{"compound": "m-HfO₂", "system": "Mn_Hf center, charge state -2, total spin 5/2, approximate point group C1", "method": "DD-PBE0 on HSE06 geometries", "sum of Hf atomic spin populations [electrons]": 0.04, "sum of Mn atomic spin populations [electrons]": 4.65, "sum of O atomic spin populations [electrons]": 0.31}